DFT results

Ti2IrCo (R-3m) by GGA-PBEsol => bulk modulus 213 GPa
AgF2H (#166) by r²SCAN => lowest optical phonon at the zone centre (negative if imaginary) 114.9 cm⁻¹
RbAg2AuS2 (C2/m), C2/m order with 33% unlike pairs by r²SCAN-L => calculated band gap 2.02 eV
ScHf3Co8 (#160) by HSE (remark: doubtful: a missing or small moment may come from starting with too little spin, or none) => density of states within about 0.4 eV of the Fermi level 0.824 states/eV per atom
MoPt2Se5Te (#8) by r²SCAN+rVV10 => volume 23.2 Å³/atom
IrPtGe2Si2 (R-3m), +1.2% biaxial strain in the (0001) plane by r²SCAN => strain normal to the (0001) plane -1.542 %
Pd2NiSn (P4/mmm) by r²SCAN => energy of formation -0.34 eV/atom
Ba2IrAu (#160) by mTASK => mean Fermi velocity 2.396 10⁵ m/s
Ir3Co (I4/mmm), -1% uniaxial strain along [001] by r²SCAN => net moment 0.66 μB/atom
W3MoCu2Ru10 (#123) by PET-OMat-S (machine-learned potential) => energy of formation 0.10 eV/atom
molybdenum diphosphide (#191) by WC (remark: doubtful) => mean Fermi velocity 5.545 10⁵ m/s
ScNb3Co8 (#160) by MACE-MPA-0 (machine-learned potential) => shear modulus (Hill average) 64.12 GPa, Young's modulus (Hill average) 173.3 GPa, elastic constant C11 282.1 GPa, elastic constant C12 152.1 GPa, elastic constant C13 146.4 GPa, elastic constant C33 295.0 GPa
C28H12F4N4O2S2 (#2), at 1 GPa by HSE06+D3 => longest distance from F to its first shell of neighbours 1.329 Å, change in volume -6.866 %
Fe5Sn (#164) by r²SCAN => net moment 2.19 μB/atom
ScTi3Bi2P2 (#187), P3m1 ordering, 28% unlike pairs by HSE (remark: doubtful: a label or description may not fit the structure that was computed) => density of states within about 0.4 eV of the Fermi level 0.484 states/eV per atom
W3S2 (#139) by LDA (VWN) => density of states within about 0.2 eV of the Fermi level 0.792 states/eV per atom
ordered CdS0.25Se0.75 (#156) by GGA-PBEsol => bulk modulus 54 GPa
In3Al2P2N2As (#6), +1% axial strain in the [001] direction by r²SCAN => lattice constant a 6.578 Å, lattice constant b 3.801 Å, lattice constant c 15.82 Å, density 4.777 g/cm³, mean distance to the nearest neighbour 2.197 Å, shortest distance from Al to its first shell of neighbours 1.892 Å
Sc3Zr3MnSb2 (#189), at 3 GPa by r²SCAN => net moment 0.23 μB/atom
HgCu8 (#139) by HSE => energy of formation 0.03 eV/atom
CaGd3Se4 (#65) by GGA-PBEsol (remark: not the ground state) => density 7.128 g/cm³, mean distance to the nearest neighbour 2.886 Å, lattice constant a 8.192 Å, lattice constant b 11.56 Å, lattice constant c 4.073 Å, mean distance from the Gd site to its 6 nearest neighbours 2.890 Å
HfZr2GeO8 (#139) by MACE-MPA-0 (machine-learned potential) => volume 10.8 Å³/atom
carbon dioxide (#60), at 4.5 GPa by rVV10 (remark: doubtful) => hole mass (harmonic mean over directions) 2.142 m_e
Co4P4Se3S (R3), +2% biaxial strain in the (11-20) plane by SCAN0 => calculated band gap 2.59 eV